DFT results

r2SCAN run on Cu2MgAl2Te5 in C2 finished: net moment = 0.00 μB/atom
r²SCAN+U run on Ni₂MnTeO₆ in R3, No. 146 finished: calculated least direct gap = 1.75 eV
r2SCAN run on KSn₂Cl₅ in I4/mcm, No. 140 finished: energy of formation = -1.44 eV/atom
r2SCAN run on Na3Li3Al2P4 in Pmm2 finished: energy of formation = -0.74 eV/atom
r2SCAN run on W₂RuB in Cmcm, No. 63 finished: net moment = 0.00 μB/atom
PBE run on half-Heusler LaAuPb finished: net moment = 0.00 μB/atom
r²SCAN+U run on LiV₃O₆ in P1, No. 1 finished: largest atomic moment = 1.44 μB, magnetisation = 0.48 T, lead of parallel spins over the best other order = 10 meV per magnetic atom
r2SCAN run on TlCaSiF₇ in Cmcm, No. 63 finished: net moment = 0.00 μB/atom
r²SCAN+rVV10 run on Cs₂BaS₂ in R3̄m, No. 166 finished: density = 3.90 g/cm³, energy above competing phases = 129 meV/atom, cohesive energy = 3.60 eV/atom
r²SCAN+D4 run on (NS₂F₂)(AsF₆) in P2₁/m, No. 11 finished: net moment = 0.00 μB/atom
r2SCAN run on ScBe₂CN in P3m1, No. 156 finished: net moment = 0.00 μB/atom
r²SCAN+rVV10 run on NiCrS₂ in R3m, No. 160 finished: net moment = 0.53 μB/atom
r²SCAN+U run on NaNiFeF₇ in Imma, No. 74 finished: volume = 13.7 Å³/atom
r²SCAN+rVV10 run on NaLa₃SnS₃ in Pm3̄m, No. 221 finished: energy of formation = -1.82 eV/atom
r²SCAN+rVV10 run on silver indium ditelluride in Pmc2₁, No. 26 finished: net moment = 0.00 μB/atom
r²SCAN+rVV10 run on black orthorhombic caesium lead iodide, gap: own, wavelength: 589, thickness: 500 finished: calculated Kane energy of the transition across the least direct gap = 2.05 eV
PBE run on La2Lu2Hf3O12 in P-1 finished: calculated least direct gap = 4.25 eV
PBE run on CePt in Cmcm, No. 63 finished: shear modulus = 22.3 GPa, Young's modulus = 62 GPa
r2SCAN run on Ba₄CoZnAs₄ in P1̄, No. 2 finished: net moment = 0.00 μB/atom
r2SCAN run on Lu₃NiPd₂Ga₃ in P6̄2m, No. 189 finished: bulk modulus = 112 GPa
r²SCANh run on lithium niobite in P6₃/mmc, No. 194 finished: calculated least direct gap = 2.40 eV, density = 5.79 g/cm³, energy above competing phases = -122 meV/atom
HSE06 run on LiAl(CO3)2 in P-31c finished: energy of formation = -2.00 eV/atom
r²SCAN+rVV10 run on SrCd2I6 in P-31m finished: energy of formation = -1.07 eV/atom
r²SCANh run on mercury(II) sulfate in I4̄, No. 82 finished: energy of formation = -1.10 eV/atom; vs experiment: HgSO4 (orthorhombic, Pmn21): formation enthalpy -704 kJ/mol